{"formula": "monoclinic hafnium oxide", "sg": "No. 14", "case": "oxygen–tungsten defect pair (O_i–W_Hf), charge +1, spin 1/2, about C1 symmetry, nucleus: Hf with 8 O at 2.02 to 2.48 Å, 2.17 Å from the atom with the most spin", "xc": "HSE06", "remark": "this charge is never the stable one; the isotropic part lacks core polarization", "¹⁷⁷Hf principal hyperfine coupling constant (smallest in magnitude) [MHz]": -19.6, "hafnium-177 hyperfine interaction tensor eigenvalue with the middle absolute value [MHz]": -20.6, "¹⁷⁷Hf HFC principal value A_ii (greatest in magnitude) [MHz]": -22.2}
{"formula": "AlN(10-10) with every surface Al capped by one NH2 and every surface N by one H", "case": "reaction N-AlMeCl* + NH2 → N-AlMe(NH2)* + Cl (ligand's substitution by a radical; following N-H* + AlMe2Cl → N-AlMeCl* + CH4; the grafted Al is bonded to one N and one NH2 of the surface), 0.93 nm² cell", "xc": "HSE06-D3(BJ)//r2SCAN+rVV10", "remark": "not checked against measurements", "energy of reaction ΔE_r (reactants and products both separated) [eV]": 0.81, "net energy change for adsorption plus surface reaction, starting from separated reactants and excluding product desorption [eV]": -0.47, "desorption energy of the gaseous byproduct [eV]": 1.28}
{"formula": "ordered Hf0.5Zr0.5O2", "sg": "No. 4", "case": "zirconium-site calcium (Ca_Zr), an ordered alloy", "xc": "r²SCAN", "nearest-neighbour distance d_NN of Ca (neighbour: O), charge -1 [Å]": 2.24, "calcium displacement from the lattice site in the -1 charge state [Å]": 0.07}
{"formula": "amorphous InGaZnO4 with a low mass density of 5.53 g cm⁻³", "case": "In atom (bonded to 4 O and 1 H; to 5 O without the defect; 1.92 Å from the defect) at an O vacancy with one H 3.2 Å away (charge -1; as H on metal; the missing O was bonded to 3 In and 1 Ga; the metals nearest to the vacant site are Zn at 1.4 Å, In at 1.8 Å, In at 2.3 Å, Ga at 3.0 Å and Ga at 3.5 Å)", "xc": "r²SCAN", "remark": "not checked against measurements; a learned potential made the glass; metals trap two of the electrons, and in HSE06 such forms are almost never as stable as charge +1; includes a lasting rearrangement of the glass; without the cell's charged background, about 0.2 eV higher per unit of positive charge; with the core hole its sign may differ", "In 1s binding energy shift in the initial-state approximation, relative to the In mean in the pristine film [eV]": 0.30, "initial-state indium 1s core-electron binding energy minus that of the same atom without the defect [eV]": 0.55}
{"formula": "alpha-alumina", "sg": "No. 167", "case": "lanthanum–carbon defect pair (La_Al–C_O), charge +1, spin 1/2, about C1 symmetry, nucleus: La with 9 O at 2.16 to 2.99 Å and 1 C at 2.38 Å, part of the defect, 2.38 Å from the atom with the most spin", "xc": "r2SCAN on HSE06 geometries", "remark": "this charge is never the stable one", "spin density integrated over the atom's Voronoi cell [electrons]": 0.013}
{"formula": "bond-breaking step CH3CH2I* → CH3CHI* + hydrogen adatom on iridium (111) with a preadsorbed PF3 density of 2.9 nm⁻²", "case": "1.03 nm² cell", "xc": "harmonic transition-state theory on optB88-vdW//rev-vdW-DF2", "remark": "the same calculation in rev-vdW-DF2 missed its lab check on clean surfaces' barriers; further bonds break past the saddle", "log10(k_f/s⁻¹) at 200 °C": 1.5, "log10(k_f/s⁻¹) at 300 °C": 3.4, "log10(k_f/s⁻¹) at 400 °C": 4.7}
{"formula": "orthorhombic titanium disilicide", "sg": "No. 70", "case": "randomly distributed Sn_Si substitutional defects, 2.9 per 100 lattice sites, or 4% of the Si sites", "xc": "LDA on PBEsol geometries", "Fermi-level DOS per atom [states/(eV atom)]": 0.39}
{"formula": "α-quartz SiO2(0001) with 9.7 geminal silanols per nm²", "case": "etch step (*O)2Si(OH)2 + HCl(g) + H2O(g) → (*O)2SiCl(OH) + H2O(g) + H2O(g) (HCl replacing OH, with H2O as the proton's relay), 1.44 nm² cell", "xc": "HSE06-D3(BJ)//r2SCAN+rVV10", "remark": "not checked against measurements", "reaction energy at infinite separation of both reactants and products [eV]": 0.41, "energy change from the separated reactants to the products as adsorbed, desorption not included [eV]": -0.27, "E_des,total (both gaseous products) [eV]": 0.69}
{"formula": "the reaction AlH(Me-amd)* → AlH* + Me-amd* on Al/Cu-terminated θ-CuAl2(101)", "case": "Me-amd: N,N'-dimethylacetamidinate", "xc": "RPBE//rev-vdW-DF2", "energy barrier for the surface reaction from the adsorbed initial state [eV]": 0.93}
{"formula": "HfO2 on Si(001)", "case": "O atom (bonded to 1 B at 1.33 Å and 1 Si at 1.66 Å with an angle of 145°; bonded to the added B; 0.3 Å into the Si from the interface) at a Si dangling bond (backed by two Si and one O) with B in place of the Si (charge 0; 1.1 Å into the Si from the interface) in a stack", "xc": "HSE06", "remark": "one small model of the interface", "IAO-derived net atomic charge q(O) in the ground state [e]": -0.62}
{"formula": "amorphous Ga2O3", "case": "Ga atom (bonded to 4 O at 1.84 to 1.89 Å) (the lower in coupling of 2 such), defect-free, quenched sample 7", "xc": "LAK on r2SCAN geometries", "remark": "such values missed their lab check; a learned potential made the glass", "NQCC C_Q for Ga-71 [MHz]": -5.3}
{"formula": "Ru(cymene)(chd) adsorbed on Ru(10-15) precovered with 5.9 CO per nm²", "case": "1.69 nm² cell, chd: 1,3-cyclohexadiene, cymene: p-cymene", "xc": "r2SCAN+rVV10//rev-vdW-DF2", "remark": "the same calculation in rev-vdW-DF2 missed its lab check on clean surfaces; an adsorbate's ring lies on the surface, and has nearly left its metal", "adsorption energy E_ads (negative = bound) [eV]": -5.24, "change in E_ads with respect to the pristine surface (positive = less strongly bound) [eV]": 1.16}
{"formula": "wurtzite gallium nitride", "case": "interstitial phosphorus atom (P_i), neutral, 1 unpaired electron, 1e20 defects/cm³", "xc": "PBEsol (partly with r2SCAN force constants) + T-matrix and Boltzmann transport", "remark": "the same calculation in r2SCAN missed its lab check; leaves out scattering by the defect's spin or reorientation; from a small supercell, whose images affect the defect strongly", "phonon thermal conductivity normal to the c-axis at 300 K [W/m-K]": 91.8, "phonon thermal conductivity parallel to the c-axis at T = 300 K [W/m-K]": 96.3}
{"formula": "amorphous In-Ga mixed oxide with a molar In-to-Ga ratio of 3:1", "case": "O atom (bonded to 3 In; 3.72 Å from the defect) at interstitial H (charge -1; as H on metal; nearest metals In at 1.9 Å, In at 2.0 Å, Ga at 2.7 Å, In at 3.2 Å and In at 3.2 Å)", "xc": "HSE06 on r2SCAN geometries", "remark": "such values missed their lab check; a learned potential made the glass; usually not the lowest form at this charge; includes a lasting rearrangement of the glass", "¹⁷O quadrupole coupling constant (C_Q) [MHz]": 4.60}
{"formula": "orthorhombic Hf0.5Zr0.5O2 between W(001) electrodes", "case": "Hf atom (bonded to 5 O at 2.05 to 2.27 Å and 1 H at 2.22 Å; bonded to the added H; 2.0 Å into the orthorhombic Hf0.5Zr0.5O2 from the electrode's outer plane that the polarization points towards) at interstitial H (1.4 Å outside the electrode's outer plane that the polarization points towards) in a stack", "xc": "PBEsol ΔSCF on r2SCAN geometries", "remark": "atoms' shifts narrowly missed their lab check; one small model of the interface; a final state screened by an electron from the metal, up to 1 eV under the poorly screened one; the oxide's binding energies are probably too high", "Hf 4f binding-energy shift from gaseous HfF4 (Fermi-level reference for the solid, vacuum-level reference for the gas) [eV]": -9.29}
{"formula": "diamond cubic silicon", "case": "tin–gold defect pair (Sn_Si–Au_Si), charge 0, spin 1/2, about Cs symmetry, nucleus: Si with 3 Si at 2.32 to 2.37 Å and 1 Au at 2.40 Å, with the most spin, mean of 2 alike", "xc": "HSE06", "remark": "the isotropic part lacks core polarization", "²⁹Si HFC A_xx (principal value of smallest magnitude) [MHz]": -66.7, "intermediate-magnitude principal value of the ²⁹Si hyperfine tensor [MHz]": -67.8, "²⁹Si HF tensor principal value A_ii (largest in magnitude) [MHz]": -140}
{"formula": "aqueous cleavage of the Si-Si bond of SiH-Si at a corner of a ten-atom cage cut from silicon and capped with H, as on a (111) face (a cluster model of silicon) by water (helped by H3PO4)", "case": "3 further explicit waters, etchant at 1 mol/L, associative path", "xc": "PBE0-D3(BJ)/SMD//B3LYP-D4", "remark": "this method missed its lab check; in ωB97M-V/SMD it lies below a neighboring minimum, so is no barrier from that side", "ΔG‡ of TS2 (Si–Si scission, 25 °C) measured from the separated reactants [kJ mol⁻¹]": 139.0, "free energy of the third transition state (2 hydrogen transfers) relative to the isolated reactants at 25 °C [kJ mol⁻¹]": 127.7}
{"formula": "wurtzite AlN with Y on 8.33% of the cation sites", "case": "(0001) film at +3% biaxial strain, one quasi-random Al44Y4N48 cell, lowest unconstrained path found for polarization reversal in 48 formula units", "xc": "PBEsol", "remark": "not checked against measurements", "barrier height for polarization switching [meV per formula unit]": 59.7}
{"formula": "transition state for the gas-phase abstraction reaction Al(C2H5)3 + Br → Al(C2H4)(C2H5)2 + HBr", "case": "doublet path", "xc": "ωB97X-D3(BJ)", "d(C–H) of the breaking bond [Å]": 1.76, "Mayer bond order of the breaking C–H bond": 0.20, "bond-forming Br···H distance [Å]": 1.53, "Mayer bond order of the forming Br-H bond": 0.69}
{"formula": "WSe2", "case": "recoiling Se atom, 2H polytype, bonded to 3 W, 150-atom cell at 0 K, at r2SCAN+rVV10's lattice, kicked along [-1 0.04 0.96 0.42], 4° from pointing at a bonded neighbour, on a line that passes 0.2 Å from the W atom 2.5 Å ahead, one trajectory after a recoil of 35.7 eV", "xc": "r2SCAN molecular dynamics", "PKA kinetic energy at t = 694.97 fs [eV]": 0.24, "PKA kinetic energy at t = 1040.55 fs [eV]": 0.39}
{"formula": "Cu3Sn", "sg": "Pmmn", "case": "D0a structure, axes b < c < a, in tension along [100], other stresses relaxed", "xc": "r²SCAN", "minimum phonon frequency over q-points commensurate with a small supercell at a tensile strain of 8.8% (excluding acoustic modes at Γ, imaginary given as negative) [THz]": 0.70}
{"formula": "amorphous Ga-Zn mixed oxide with a molar Ga-to-Zn ratio of 2:1", "case": "Ga atom (bonded to 4 O; 3.23 Å from the defect) at interstitial H (charge -1; as H on metal; nearest metals Ga at 1.6 Å, Ga at 2.5 Å, Zn at 2.6 Å, Ga at 2.9 Å and Ga at 3.1 Å)", "xc": "HSE06 on r2SCAN geometries", "remark": "such values missed their lab check; a learned potential made the glass; usually not the lowest form at this charge", "NQCC C_Q for Ga-71 [MHz]": 11.4}
{"formula": "hexagonal vanadium disilicide", "sg": "No. 180", "case": "He bound to the Si vacancy, He next to 7 Si and 5 V, including the vacancy's formation, He taken from He gas, removed Si referred to the pure element", "xc": "PBEsol on rescaled r2SCAN geometries", "remark": "not checked against measurements", "solution energy E_sol excluding zero-point energy [eV]": 4.40, "energy of solution corrected for zero-point vibrations using r2SCAN frequencies [eV]": 4.49}
{"formula": "a-As2Se3", "case": "one HF molecule, at one cell's lowest site, centred 2.72 Å from the nearest atom of the undisturbed glass, closest contact H to Se 2.17 Å", "xc": "r2SCAN on r2SCAN+rVV10 geometries", "remark": "not checked against measurements; a learned potential made the glass", "solution energy (relative to the free gas, negative if bound) [eV]": -0.36}
{"formula": "cubic nickel monoaluminide", "sg": "No. 221", "case": "F adatom on the (110) surface, unreconstructed, with the step along [1-11], on the vicinal (5 4 -1) surface with terraces 10.5 Å wide, one F per 9.9 Å of step", "xc": "r2SCAN+rVV10 on rescaled PBEsol geometries", "remark": "this method missed its lab check", "energy gain on moving from the preferred terrace site to the preferred step site (positive if more stable at the step) [eV]": 0.66, "change in step formation energy per unit length when F moves from a terrace site to a step site [meV/Å]": -67, "log10 enrichment factor of the preferred step site over the preferred terrace site from dilute-limit Boltzmann statistics at 25 °C": 11.2, "log10 enrichment factor of the preferred step site over the preferred terrace site from dilute-limit Boltzmann statistics at 200 °C": 7.1, "log10 enrichment factor of the preferred step site over the preferred terrace site from dilute-limit Boltzmann statistics at 400 °C": 5.0}
{"formula": "thermal ALD cycle Mo(C6H6)2 / purge / N2H4 / purge for Mo on Mo(111)", "case": "doses: 10 Pa for 2 s then 100 Pa for 10 s, with 5 s purges", "xc": "a mean-field microkinetic model on rev-vdW-DF2 (worse than guessing on published processes)", "remark": "this model missed its lab check; the model has no sink for the precursor's carbon, so any that stays limits growth; saturation is unsure, as dense layers rebuild the surface; no growth of Mo, with solid MoC favoured; that may be false, as this functional puts deposition too far uphill", "net growth per cycle (GPC) of Mo at 300 °C [atoms/nm²]": 0.00, "net growth per cycle (GPC) of Mo at 400 °C [atoms/nm²]": 0.00}
{"formula": "amorphous In-Zn mixed oxide with a molar In-to-Zn ratio of 5:1", "case": "O atom (bonded to 4 In; 2.99 Å from the defect) at an O vacancy holding one H (charge -1; as H on metal; the missing O was bonded to 4 In; nearest metals In at 1.9 Å, In at 2.0 Å, In at 2.3 Å, In at 2.9 Å and Zn at 3.7 Å)", "xc": "r²SCAN", "remark": "such values missed their lab check; a learned potential made the glass; it may ionize in a larger cell; metals trap two of the electrons, and in HSE06 such forms are almost never as stable as charge +1", "¹⁷O quadrupole coupling constant (C_Q) [MHz]": -2.18, "asymmetry parameter of the nuclear quadrupole interaction": 0.24}
{"formula": "product complex (PC) for the ligand exchange RhF6(g) + Zn(C2H5)2(g) → Rh(C2H5)F5(g) + Zn(C2H5)F(g)", "case": "quartet", "xc": "ωB97X-D3(BJ)", "ΔS with respect to the free reactants at 298 K and 1 bar [J/(mol K)]": -122.7, "length of the shorter additional bond between the reactants (F-Zn) [Å]": 1.89, "MBO(F–Zn) for the shorter additional inter-reactant bond": 0.48, "F–Zn bond length for the longer additional bond between the two reactants [Å]": 2.08, "F-Zn Mayer bond index for the longer of the additional bonds between the reactant fragments": 0.25, "total Hirshfeld charge of the reactant 1 fragment [e]": -0.85}
{"formula": "RhCl(PF3)2 adsorbed on Rh(211) with a precoverage of 7.3 CO nm⁻²", "case": "1.78 nm² cell", "xc": "r2SCAN+rVV10//rev-vdW-DF2", "remark": "the same calculation in rev-vdW-DF2 missed its lab check on clean surfaces; it may split as it lands; the slab's lower magnetic state isn't used", "adsorption energy E_ads (negative = bound) [eV]": -3.79}
{"formula": "amorphous Ga-Zn mixed oxide with a molar Ga-to-Zn ratio of 1:5", "case": "O atom (bonded to 4 Zn at 1.87 to 2.08 Å), defect-free, quenched sample 4", "xc": "r2SCAN with semicore states", "remark": "such values missed their lab check; a learned potential made the glass; the sign means little, as η is near 1", "¹⁷O quadrupole coupling constant (C_Q) [MHz]": -2.27}
{"formula": "trigonal Al3 Ni2", "sg": "No. 164", "case": "vacancy-mediated migration of silicon, on Al's site, paired with a vacancy of Al", "xc": "r²SCAN", "Bader charge on Si in the most stable configuration [e]": -0.18, "magnetic moment of Si in the lowest-energy state [μB]": 0, "ground-state relaxation volume [Å³]": -8.3, "minimum Si-Ni distance in the ground state [Å]": 2.36, "minimum Si-Al distance in the ground state [Å]": 2.71}
{"formula": "amorphous In-Ga mixed oxide with a molar In-to-Ga ratio of 1:1", "case": "Ga atom (neighbours O at 1.87, 1.88, 1.88, 1.93 and 2.11 Å; nearest metal Ga at 3.12 Å; 5.09 Å from the defect) at an O vacancy with one H 3.4 Å away (charge 0; as H on metal; the missing O was bonded to 3 In and 1 Ga; the metals nearest to the vacant site are In at 1.6 Å, Ga at 2.2 Å, In at 2.3 Å, In at 3.3 Å and Ga at 3.6 Å)", "xc": "HSE06 on r2SCAN geometries", "remark": "a learned potential made the glass; this form is never the stable one in HSE06", "site-projected s spin magnetisation (PAW sphere) [electrons]": 0.001, "l = 1 projected spin population in the atom's PAW augmentation sphere [electrons]": 0.002, "d-projected spin population within the atomic PAW sphere [electrons]": 0.001}